DFT results

4H-silicon carbide (space group P6₃mc, #186), Taᵢ, 4H polytype, charge +2, spin 1/2, about Cs symmetry, nucleus: Si with 3 C at 1.76 to 1.92 Å and 1 Ta at 2.26 Å, 2.26 Å from the atom with the most spin
functional: DD-PBE0 on HSE06 geometries
remark: the isotropic part lacks core polarization
isotropic ²⁹Si hyperfine coupling a: 8.26 MHz
axial ²⁹Si hyperfine coupling b (A∥ = a + 2b): 2.43 MHz